DFT results

MnPdAs (manganese palladium arsenide) in P-62m by DFT (r2SCAN) → degree of spin polarization of the current 76 %, lowest Drude plasma frequency in any crystal direction 3.00 eV, plasma frequency maximized over polarization directions 4.02 eV, ρλ product 23.5 10⁻¹⁶ Ω m², best-axis ρλ product 16.6 10⁻¹⁶ Ω m², highest ρλ among the transport axes 29.7 10⁻¹⁶ Ω m²
Mn3GaH in P4mm by DFT (r2SCAN) → degree of spin polarization of the current 0.0 %, lowest Drude plasma frequency in any crystal direction 1.78 eV, plasma frequency maximized over polarization directions 2.44 eV, ρλ product 24.4 10⁻¹⁶ Ω m², best-axis ρλ product 21.4 10⁻¹⁶ Ω m², highest ρλ among the transport axes 33.7 10⁻¹⁶ Ω m²
η-Mo3Mn3C by DFT (r2SCAN) → degree of spin polarization of the current -14 %, lowest Drude plasma frequency in any crystal direction 1.84 eV, plasma frequency maximized over polarization directions 1.84 eV, ρλ product 30.3 10⁻¹⁶ Ω m², best-axis ρλ product 30.3 10⁻¹⁶ Ω m², highest ρλ among the transport axes 30.3 10⁻¹⁶ Ω m²
TaMn2B4 in Immm by DFT (r2SCAN) → degree of spin polarization of the current -13 %, lowest Drude plasma frequency in any crystal direction 3.78 eV, plasma frequency maximized over polarization directions 4.35 eV, ρλ product 15.7 10⁻¹⁶ Ω m², best-axis ρλ product 12.8 10⁻¹⁶ Ω m², highest ρλ among the transport axes 17.9 10⁻¹⁶ Ω m²
Mn-Fe-Pd compound MnFe2Pd in Fm-3m by DFT (r2SCAN) → degree of spin polarization of the current 55 %, lowest Drude plasma frequency in any crystal direction 5.82 eV, plasma frequency maximized over polarization directions 5.82 eV, ρλ product 8.9 10⁻¹⁶ Ω m², best-axis ρλ product 8.9 10⁻¹⁶ Ω m², highest ρλ among the transport axes 8.9 10⁻¹⁶ Ω m²
VMnGe (vanadium manganese germanide) in F-43m by DFT (r2SCAN) → degree of spin polarization of the current -8 %, lowest Drude plasma frequency in any crystal direction 4.12 eV, plasma frequency maximized over polarization directions 4.12 eV, ρλ product 13.1 10⁻¹⁶ Ω m², best-axis ρλ product 13.1 10⁻¹⁶ Ω m², highest ρλ among the transport axes 13.1 10⁻¹⁶ Ω m²
Ti-W-Co compound Ti2WCo9 in R3m by DFT (r2SCAN) → degree of spin polarization of the current -16 %, lowest Drude plasma frequency in any crystal direction 2.51 eV, plasma frequency maximized over polarization directions 2.84 eV, ρλ product 17.5 10⁻¹⁶ Ω m², best-axis ρλ product 17.1 10⁻¹⁶ Ω m², highest ρλ among the transport axes 17.7 10⁻¹⁶ Ω m²
Co3PtN (cobalt platinum nitride) in Pm-3m by DFT (r2SCAN) → degree of spin polarization of the current -10 %, lowest Drude plasma frequency in any crystal direction 3.58 eV, plasma frequency maximized over polarization directions 3.58 eV, ρλ product 11.2 10⁻¹⁶ Ω m², best-axis ρλ product 11.2 10⁻¹⁶ Ω m², highest ρλ among the transport axes 11.2 10⁻¹⁶ Ω m²
MnFe2As (manganese iron arsenide) in P4/mmm by DFT (r2SCAN) → degree of spin polarization of the current 50 %, lowest Drude plasma frequency in any crystal direction 5.19 eV, plasma frequency maximized over polarization directions 5.44 eV, ρλ product 8.8 10⁻¹⁶ Ω m², best-axis ρλ product 8.7 10⁻¹⁶ Ω m², highest ρλ among the transport axes 8.9 10⁻¹⁶ Ω m²
Fe3C in P6322 by DFT (r2SCAN) → degree of spin polarization of the current 61 %, lowest Drude plasma frequency in any crystal direction 3.47 eV, plasma frequency maximized over polarization directions 4.14 eV, ρλ product 13.8 10⁻¹⁶ Ω m², best-axis ρλ product 11.5 10⁻¹⁶ Ω m², highest ρλ among the transport axes 15.4 10⁻¹⁶ Ω m²
ScFeGe (scandium iron germanide) in P-62m by DFT (r2SCAN) → degree of spin polarization of the current 0.0 %, lowest Drude plasma frequency in any crystal direction 0.49 eV, plasma frequency maximized over polarization directions 0.76 eV, ρλ product 165.1 10⁻¹⁶ Ω m², best-axis ρλ product 109.1 10⁻¹⁶ Ω m², highest ρλ among the transport axes 222.1 10⁻¹⁶ Ω m²
LiMnS2 (lithium manganese sulfide) in P4/mmm by DFT (r2SCAN) → degree of spin polarization of the current 100 %, lowest Drude plasma frequency in any crystal direction 4.06 eV, plasma frequency maximized over polarization directions 4.07 eV, ρλ product 18.7 10⁻¹⁶ Ω m², best-axis ρλ product 18.0 10⁻¹⁶ Ω m², highest ρλ among the transport axes 20.3 10⁻¹⁶ Ω m²
Zr-Fe-In compound Zr3Fe8In in P-4m2 by DFT (r2SCAN) → degree of spin polarization of the current 29 %, lowest Drude plasma frequency in any crystal direction 2.31 eV, plasma frequency maximized over polarization directions 2.40 eV, ρλ product 24.1 10⁻¹⁶ Ω m², best-axis ρλ product 23.7 10⁻¹⁶ Ω m², highest ρλ among the transport axes 24.8 10⁻¹⁶ Ω m²
Li-Zr-Fe compound LiZr3Fe8 in P-4m2 by DFT (r2SCAN) → degree of spin polarization of the current 52 %, lowest Drude plasma frequency in any crystal direction 2.74 eV, plasma frequency maximized over polarization directions 2.85 eV, ρλ product 22.2 10⁻¹⁶ Ω m², best-axis ρλ product 20.9 10⁻¹⁶ Ω m², highest ρλ among the transport axes 25.3 10⁻¹⁶ Ω m²
Th-Co-Ni compound ThCo3Ni2 in P6/mmm by DFT (r2SCAN) → degree of spin polarization of the current 0.0 %, lowest Drude plasma frequency in any crystal direction 3.07 eV, plasma frequency maximized over polarization directions 3.31 eV, ρλ product 13.8 10⁻¹⁶ Ω m², best-axis ρλ product 13.5 10⁻¹⁶ Ω m², highest ρλ among the transport axes 14.0 10⁻¹⁶ Ω m²
Mn2ZnH (manganese zinc hydride) in I-4m2 by DFT (r2SCAN) → degree of spin polarization of the current 46 %, lowest Drude plasma frequency in any crystal direction 3.66 eV, plasma frequency maximized over polarization directions 5.66 eV, ρλ product 12.7 10⁻¹⁶ Ω m², best-axis ρλ product 10.4 10⁻¹⁶ Ω m², highest ρλ among the transport axes 22.7 10⁻¹⁶ Ω m²
LiMnTe2 (lithium manganese telluride) in P3m1 by DFT (r2SCAN) → degree of spin polarization of the current 85 %, lowest Drude plasma frequency in any crystal direction 0.88 eV, plasma frequency maximized over polarization directions 3.27 eV, ρλ product 30.7 10⁻¹⁶ Ω m², best-axis ρλ product 21.4 10⁻¹⁶ Ω m², highest ρλ among the transport axes 255.7 10⁻¹⁶ Ω m²
MnCu2P2 (manganese copper phosphide) in P-4m2 by DFT (r2SCAN) → degree of spin polarization of the current 0.0 %, lowest Drude plasma frequency in any crystal direction 0.81 eV, plasma frequency maximized over polarization directions 4.52 eV, ρλ product 19.5 10⁻¹⁶ Ω m², best-axis ρλ product 13.2 10⁻¹⁶ Ω m², highest ρλ among the transport axes 355.2 10⁻¹⁶ Ω m²
MoMnGe in F-43m by DFT (r2SCAN) → degree of spin polarization of the current -100 %, lowest Drude plasma frequency in any crystal direction 4.30 eV, plasma frequency maximized over polarization directions 4.30 eV, ρλ product 16.2 10⁻¹⁶ Ω m², best-axis ρλ product 16.2 10⁻¹⁶ Ω m², highest ρλ among the transport axes 16.2 10⁻¹⁶ Ω m²
Th-Co-Ir compound ThCo2Ir3 in P6/mmm by DFT (r2SCAN) → degree of spin polarization of the current 0.0 %, lowest Drude plasma frequency in any crystal direction 2.93 eV, plasma frequency maximized over polarization directions 3.16 eV, ρλ product 15.1 10⁻¹⁶ Ω m², best-axis ρλ product 14.3 10⁻¹⁶ Ω m², highest ρλ among the transport axes 15.6 10⁻¹⁶ Ω m²
L12 FePd3 in Pm-3m by DFT (r2SCAN) → degree of spin polarization of the current 66 %, lowest Drude plasma frequency in any crystal direction 5.62 eV, plasma frequency maximized over polarization directions 5.62 eV, ρλ product 12.6 10⁻¹⁶ Ω m², best-axis ρλ product 12.6 10⁻¹⁶ Ω m², highest ρλ among the transport axes 12.6 10⁻¹⁶ Ω m²
ThMn2Ge2 (thorium manganese germanide) in I4/mmm by DFT (r2SCAN) → degree of spin polarization of the current 0.0 %, lowest Drude plasma frequency in any crystal direction 1.89 eV, plasma frequency maximized over polarization directions 2.94 eV, ρλ product 37.0 10⁻¹⁶ Ω m², best-axis ρλ product 24.3 10⁻¹⁶ Ω m², highest ρλ among the transport axes 50.1 10⁻¹⁶ Ω m²
Th-Mn-Fe compound ThMn2Fe3 in P6mm by DFT (r2SCAN) → degree of spin polarization of the current 0.0 %, lowest Drude plasma frequency in any crystal direction 1.86 eV, plasma frequency maximized over polarization directions 2.28 eV, ρλ product 19.8 10⁻¹⁶ Ω m², best-axis ρλ product 17.4 10⁻¹⁶ Ω m², highest ρλ among the transport axes 27.4 10⁻¹⁶ Ω m²
MnPd3N (manganese palladium nitride) in Pm-3m by DFT (r2SCAN) → degree of spin polarization of the current 0.0 %, lowest Drude plasma frequency in any crystal direction 3.87 eV, plasma frequency maximized over polarization directions 3.87 eV, ρλ product 13.8 10⁻¹⁶ Ω m², best-axis ρλ product 13.8 10⁻¹⁶ Ω m², highest ρλ among the transport axes 13.8 10⁻¹⁶ Ω m²
V3Fe5H in P4/mmm by DFT (r2SCAN) → degree of spin polarization of the current -3 %, lowest Drude plasma frequency in any crystal direction 2.31 eV, plasma frequency maximized over polarization directions 4.09 eV, ρλ product 13.0 10⁻¹⁶ Ω m², best-axis ρλ product 10.1 10⁻¹⁶ Ω m², highest ρλ among the transport axes 30.6 10⁻¹⁶ Ω m²
Fe-Rh-Ga compound Fe3Rh2Ga in P-3m1 by r²SCAN+rVV10 → degree of spin polarization of the current 71 %, rms electron velocity at the Fermi level 5.55 10⁵ m/s, lowest Drude plasma frequency in any crystal direction 4.07 eV, ρλ product 18.0 10⁻¹⁶ Ω m², best-axis ρλ product 17.4 10⁻¹⁶ Ω m², highest ρλ among the transport axes 19.2 10⁻¹⁶ Ω m²